reaction Ni(CH2CHCH2)(Cp)* + H* → Ni(Cp)* + CH3CHCH2* on Ni(111) by r2SCAN+rVV10//rev-vdW-DF2 (remark: this method puts whole depositions too far uphill) => reaction energy at infinite separation of the adsorbed species -1.40 eV
one added water molecule (whole or as two hydroxyls) in amorphous In-Ga oxide (In:Ga = 1:2), at a site beside a void where it rests at charge 0 as two hydroxyls, with O bonded to In at 2.12 Å, In at 2.17 Å, and O bonded to Ga at 1.93 Å, In at 2.19 Å by r2SCAN (remark: a learned potential made the glass; not checked against measurements, and a related check on crystals missed; one site in one model) => energy difference ΔE (two hydroxyls minus intact molecule) -0.09 eV
reaction CCl3Br(g) → CCl2Br(g) + Cl(g) by r2SCAN-D4//ωB97X-D3(BJ) (remark: not checked against measurements) => bond dissociation energy (BDE) at 0 K 2.71 eV
OH-terminated amorphous Al2O3 (7.2 groups/nm²) bearing O-Ru(PhEt)(Et-chd·H)* formed from Ru(PhEt)(Et-chd) and O-H*, H2 adsorbed, 1.11 nm² supercell, gas pressure 10 Pa by transition-state theory on rev-vdW-DF2//r2SCAN+rVV10 (remark: not checked against measurements; one patch of a glass that a learned potential made; the slab has a lower form) => log10 of the equilibrium fractional coverage by the intact molecule at 250 °C, ignoring reactions -7.4
O-enriched TiN(001)/monoclinic HfO2(010)/TiN(001) heterostructure (O excess of 3.7 nm⁻²), Ti atom (bonded to 5 N at 2.03 to 2.13 Å and 1 O at 2.14 Å; bonded to the added O; 2.2 Å into the electrode from the electrode's outer plane) at interstitial O (2.3 Å into the electrode from the electrode's outer plane) in a stack by PBEsol ΔSCF on r2SCAN geometries (remark: atoms' shifts narrowly missed their lab check; one small model of the interface; includes a wider rearrangement of the stack; atoms move off their sites) => defect-induced shift in the Ti 2p binding energy of the same atom 0.12 eV, initial-state contribution to the Ti 2p core-level shift relative to the same atom without the defect 0.18 eV, final-state term of ΔEB(Ti 2p) relative to the same atom in the defect-free model -0.06 eV
perovskite BaTiO3 with 1 Ga for Ti and 1 Nb for Ti in 8 formula units, lowest arrangement found, stress-free, space group Cm, pseudocubic axes a ≤ b ≤ c, single domain at 0 K and fixed strain by PBEsol (remark: the same calculation in r2SCAN+rVV10 missed its lab check; the cell is polar, so this may be a frozen ferroelectric's response) => average total (electronic + ionic) dielectric constant 69.6, static dielectric constant along a 83.6, static relative permittivity along the b axis 83.6, static dielectric constant along c 41.5
(In, Ta) co-doped monoclinic ZrO2 (P21/c) with 6.25% In and 6.25% Ta on the cation sites, zero pressure, one Zr28In2Ta2O64 SQS by r2SCAN+rVV10 => average Bader charge per In atom 2.04 e, average Bader charge per Zr atom 2.68 e, average Bader charge per Ta atom 3.04 e, average Bader charge per O atom -1.33 e
amorphous InGaZnO4 generated with a cooling rate of 270 K/ps, O atom (bonded to 2 In and 1 Ga at 1.82 to 2.12 Å), undefected host, quenched structure no. 6 by HSE06 on r2SCAN geometries (remark: such values missed their lab check; a learned potential made the glass) => C_Q(¹⁷O) 5.73 MHz